Computed values

## Sc4PS4 (I4/m), neutral S vacancy, 36-atom cell
PBEsol results
average DOS within approximately ±0.4 eV of the Fermi level: 0.342 states/eV per atom

## CrV2S6 (P-1, #2), molybdenum atom occupying a chromium lattice site (Mo_{Cr}), 1 in 4
rVV10 results
average DOS within approximately ±0.4 eV of the Fermi level: 0.488 states/eV per atom
electron spin polarization in an energy window around E_F: -12.45 %
net spin magnetisation per cell: 5.388 μ_B
maximum local spin moment: 2.123 μ_B

## Ag2Pd9Mo (P4/mmm, #123)
r2SCAN+SOC results
average DOS within approximately ±0.4 eV of the Fermi level: 0.912 states/eV per atom

## Ga2Sc4CN (P-3m1, #164)
SG4 results
average DOS within approximately ±0.4 eV of the Fermi level: 0.556 states/eV per atom

## In3Au3S3Te2Se (Cm, #8)
r2SCAN results
remark: doubtful: this method may have relaxed the cell to another structure than the given one
average DOS within approximately ±0.4 eV of the Fermi level: 0.232 states/eV per atom
G_VRH: 8.75 GPa
Young's modulus (Voigt–Reuss–Hill average): 24.22 GPa
ΔH_mix relative to AuInSTe (R3m) and AuInSSe (R3m): -0.434 meV/atom

## SnCuCa (Pnma, #62), arsenic atom occupying a tin lattice site (As_{Sn}), 1 in 8
r2SCAN+SOC results
average DOS within approximately ±0.4 eV of the Fermi level: 0.383 states/eV per atom

## Pd9MnSc2 (P4/mmm, #123)
PBEsol results
average DOS within approximately ±0.4 eV of the Fermi level: 0.765 states/eV per atom
electron spin polarization in an energy window around E_F: 6.14 %
maximum local spin moment: 3.789 μ_B

## Co4La2Ba2O11 (Pmmm, #47)
PBEsol results
average DOS within approximately ±0.4 eV of the Fermi level: 0.686 states/eV per atom
electron spin polarization in an energy window around E_F: -62.16 %
maximum local spin moment: 1.843 μ_B

## In6YLa5 (C2/m, #12)
r2SCAN results
average DOS within approximately ±0.4 eV of the Fermi level: 0.620 states/eV per atom

## Ga2Ag4LaCa5 (I4mm, #107), far pair
r2SCAN results
average DOS within approximately ±0.4 eV of the Fermi level: 0.627 states/eV per atom

## Au3BaSi (P21/m, #11), arsenic atom occupying a silicon lattice site (As_{Si}), 1 in 6
N12 results
average DOS within approximately ±0.4 eV of the Fermi level: 0.370 states/eV per atom

## Ag2Ti3 (I4/mmm, #139), lead atom occupying a silver lattice site (Pb_{Ag}), 1 in 18
r2SCAN-L results
average DOS within approximately ±0.4 eV of the Fermi level: 1.086 states/eV per atom

## Mn5FeGe3 (P63/mcm), Mo substituting for Mn (11-fold site), 1 in 20
HSE06 results
average DOS within approximately ±0.4 eV of the Fermi level: 0.319 states/eV per atom
electron spin polarization in an energy window around E_F: -33.70 %
net spin magnetisation per cell: 74.32 μ_B
maximum local spin moment: 3.629 μ_B

## D1a Cu4Ti
PBEsol results
average DOS within approximately ±0.4 eV of the Fermi level: 0.555 states/eV per atom

## D022 niobium trialuminide, tungsten atom occupying an aluminum lattice site (W_{Al}) (site 2 of 2), 1 in 27
rVV10 results
average DOS within approximately ±0.4 eV of the Fermi level: 0.325 states/eV per atom

## AlAuNb (I4mm, #107), neutral niobium vacancy (V_{Nb}), 27-atom cell
r2SCAN+SOC results
average DOS within approximately ±0.4 eV of the Fermi level: 0.417 states/eV per atom